Within r²SCAN, hexagonal PtPdSi in P-62m, No. 189 is found to have a hyperbolic bandwidth of 0.03 eV and an average imaginary part of the interband relative permittivity (800–2500 nm) of 20.
hexagonal AlCuY in P-62m, No. 189 was studied in r²SCAN, where its hyperbolic bandwidth equals 0.00 eV and its average imaginary part of the interband relative permittivity (800–2500 nm) equals 30.
Within r²SCAN, hexagonal AgNi<sub>3</sub>CaB in P6/mmm, No. 191 is found to have a hyperbolic bandwidth of 0.00 eV and an average imaginary part of the interband relative permittivity (800–2500 nm) of 35.
tetragonal Ga<sub>4</sub>Au<sub>3</sub>NiY<sub>2</sub> in P-4m2, No. 115 was studied in r²SCAN, where its hyperbolic bandwidth equals 0.00 eV and its average imaginary part of the interband relative permittivity (800–2500 nm) equals 28.
hexagonal GaAuTi<sub>4</sub>N<sub>2</sub> in P-6m2, No. 187 was studied in r²SCAN, where its hyperbolic bandwidth equals 0.00 eV and its average imaginary part of the interband relative permittivity (800–2500 nm) equals 46.
Within r²SCAN, monoclinic PdNiY<sub>2</sub> in P2<sub>1</sub>/m, No. 11 is found to have a hyperbolic bandwidth of 0.00 eV and an average imaginary part of the interband relative permittivity (800–2500 nm) of 28.
hexagonal AuNb<sub>4</sub>C<sub>2</sub>As in P-6m2, No. 187 was studied in r²SCAN, where its hyperbolic bandwidth equals 0.00 eV and its average imaginary part of the interband relative permittivity (800–2500 nm) equals 47.
SrZn4 in Cmcm was studied in r²SCAN, where its hyperbolic bandwidth equals 0.00 eV and its average imaginary part of the interband relative permittivity (800–2500 nm) equals 37.
Within r²SCAN, Ba2IrAgC in P4/mmm is found to have a hyperbolic bandwidth of 0.37 eV and an average imaginary part of the interband relative permittivity (800–2500 nm) of 7.1.
Within r²SCAN, hexagonal SnSc<sub>4</sub>SbN<sub>2</sub> in P-6m2, No. 187 is found to have a hyperbolic bandwidth of 0.25 eV and an average imaginary part of the interband relative permittivity (800–2500 nm) of 39.
Within r²SCAN, tetragonal Ga<sub>4</sub>Pd<sub>3</sub>NiLa<sub>2</sub> in P-4m2, No. 115 is found to have a hyperbolic bandwidth of 0.00 eV and an average imaginary part of the interband relative permittivity (800–2500 nm) of 42.
Y3Rh2Ga3 in Cmcm was studied in r²SCAN, where its hyperbolic bandwidth equals 0.00 eV and its average imaginary part of the interband relative permittivity (800–2500 nm) equals 36.
Within r²SCAN, trigonal RuNb<sub>2</sub> in P-3m1, No. 164 is found to have a hyperbolic bandwidth of 0.00 eV and an average imaginary part of the interband relative permittivity (800–2500 nm) of 51.
Within r²SCAN, trigonal Al<sub>2</sub>LaGe<sub>2</sub> in P-3m1, No. 164 is found to have a hyperbolic bandwidth of 0.33 eV and an average imaginary part of the interband relative permittivity (800–2500 nm) of 13.
Within r²SCAN, Mg2AuIn8 in P4/mmm is found to have a hyperbolic bandwidth of 0.00 eV and an average imaginary part of the interband relative permittivity (800–2500 nm) of 77.
Y3Rh2Pt in P4/mmm was studied in r²SCAN, where its hyperbolic bandwidth equals 0.00 eV and its average imaginary part of the interband relative permittivity (800–2500 nm) equals 33.
Ti4CrPd3 in P4/mmm was studied in r²SCAN, where its hyperbolic bandwidth equals 0.00 eV and its average imaginary part of the interband relative permittivity (800–2500 nm) equals 50.
Within r²SCAN, tetragonal ZnCu<sub>2</sub>SbS<sub>4</sub> in I-42m, No. 121 is found to have a hyperbolic bandwidth of 0.17 eV and an average imaginary part of the interband relative permittivity (800–2500 nm) of 4.2.
Within r²SCAN, LaRh2Ir in R-3m is found to have a hyperbolic bandwidth of 0.00 eV and an average imaginary part of the interband relative permittivity (800–2500 nm) of 57.
Within r2SCAN+rVV10, rhombohedral Zr<sub>4</sub>LaSe<sub>8</sub> in R-3m, No. 166 is found to have a hyperbolic bandwidth of 0.73 eV and an average imaginary part of the interband relative permittivity (800–2500 nm) of 2.5.
tetragonal Y<sub>5</sub>SiS<sub>4</sub> in I4/m, No. 87 was studied in r²SCAN, where its hyperbolic bandwidth equals 0.00 eV and its average imaginary part of the interband relative permittivity (800–2500 nm) equals 5.3.
Within r²SCAN, orthorhombic Au<sub>3</sub>Pt<sub>2</sub>Sr<sub>8</sub> in Cmmm, No. 65 is found to have a hyperbolic bandwidth of 0.00 eV and an average imaginary part of the interband relative permittivity (800–2500 nm) of 32.
tetragonal Ga<sub>3</sub>InPt<sub>4</sub>Sr<sub>2</sub> in P-4m2, No. 115 was studied in r²SCAN, where its hyperbolic bandwidth equals 0.00 eV and its average imaginary part of the interband relative permittivity (800–2500 nm) equals 42.
Within r²SCAN, tetragonal Ga<sub>4</sub>InAu<sub>3</sub>Ba<sub>2</sub> in P-4m2, No. 115 is found to have a hyperbolic bandwidth of 0.00 eV and an average imaginary part of the interband relative permittivity (800–2500 nm) of 30.
Within r²SCAN, tetragonal CuY<sub>2</sub>La in P4mm, No. 99 is found to have a hyperbolic bandwidth of 0.00 eV and an average imaginary part of the interband relative permittivity (800–2500 nm) of 38.
BaCu2Zn5 in Immm was studied in r²SCAN, where its hyperbolic bandwidth equals 0.00 eV and its average imaginary part of the interband relative permittivity (800–2500 nm) equals 49.
Within r²SCAN, Zr5Au4In in P4/mmm is found to have a hyperbolic bandwidth of 0.00 eV and an average imaginary part of the interband relative permittivity (800–2500 nm) of 34.
Within r²SCAN, hexagonal Ni<sub>2</sub>YGe in P6<sub>3</sub>/mmc, No. 194 is found to have a hyperbolic bandwidth of 0.00 eV and an average imaginary part of the interband relative permittivity (800–2500 nm) of 14.
Within r²SCAN, tetragonal In<sub>5</sub>RhCa in P4/mmm, No. 123 is found to have a hyperbolic bandwidth of 0.00 eV and an average imaginary part of the interband relative permittivity (800–2500 nm) of 39.
Within r²SCAN, monoclinic Zn<sub>2</sub>Cu<sub>2</sub>Sr in C2/c, No. 15 is found to have a hyperbolic bandwidth of 0.00 eV and an average imaginary part of the interband relative permittivity (800–2500 nm) of 46.
Rh3Zn4 in R-3 was studied in r²SCAN, where its hyperbolic bandwidth equals 0.00 eV and its average imaginary part of the interband relative permittivity (800–2500 nm) equals 24.
tetragonal ZnAuCuNb in P4mm, No. 99 was studied in r²SCAN, where its hyperbolic bandwidth equals 0.00 eV and its average imaginary part of the interband relative permittivity (800–2500 nm) equals 36.